Calculated properties

Compound; Symmetry; Case; Method; Absorption coefficient at 248 nm on HSE06's bands [per μm]; Electronic permittivity by independent particles on HSE06's bands
PdO₂; No. 58; wavelength: 248; HSE06 with independent particles; 121.45; 10.36